At the r²SCAN level, Ag2SiSn (space group P4/mmm, No. 123) (remark: doubtful) shows a mean Fermi velocity ⟨vF⟩ of 11.62 10⁵ m/s.